When Ge incorporated in Si(001) at ε = +2% under Br exposure with Δμ(Br) = −0.31 eV is calculated with r²SCAN, the surface free energy is 0.613 J m-2, the separation from the nearest phase boundary is 0.77 eV and the energy of the segregated relative to the unsegregated state is -0.0324 eV.